First-principles data

compound; space group; system; method; γ_surf [J m⁻²]
Cd5SSe4; I-4m2, No. 119; (100) facet, 8.5 Å film; PBEsol; 0.35